Simulation summary

At the r2SCAN+rVV10 level, Sn(NMe2)4 adsorbed on bare Rh(111) (associative (non-dissociative) adsorption at 1.01 nm⁻²) (remark: partly dissociated, with a bond stretched by over 18%; at best metastable, as a reacted form is lower in r2SCAN+rVV10) shows a closest bonding distance of adsorbate Sn to surface Rh of 2.71 angstrom, a closest bonding distance of adsorbate N to surface Rh of 2.07 angstrom, a maximum change in Sn–N bond length upon adsorption of 0.407 angstrom and a maximum change in C–H bond length upon adsorption of 0.018 angstrom.